DFT results

According to RPBE on rescaled r²SCAN geometries, Cl trapped at a vacancy in Rh (Fm-3m) (Cl next to 12 Rh, including the vacancy's formation, Cl taken from HCl with release of H2) (remark: not checked against measurements) has a heat of solution without zero-point correction of 3.95 eV and a ΔE_sol (with r2SCAN ZPE correction) of 3.93 eV.